Calculated properties

Formula  Symmetry  System  Theory  Remark  Result
Co₂PdFe  P2₁/m  -2.25% biaxial strain in (001), no Poisson relaxation  PBEsol  doubtful  energy relative to the unstrained cell 18.04 meV/atom
MnFe₂Ni₃  P4/mmm  +1.6% biaxial strain in (001), no Poisson relaxation  LDA  -  density of states within about 0.2 eV of the Fermi level 1.205 states/eV per atom; spin polarisation near the Fermi level -19.73 %; largest spin moment on one atom 2.239 μB; energy relative to the unstrained cell 8.875 meV/atom; mean in-plane stress, positive in tension 8.202 GPa